Calculated properties

r2SCAN run on MnSi2 (manganese disilicide) [I4/mcm] finished: calculated band gap = 0.00 eV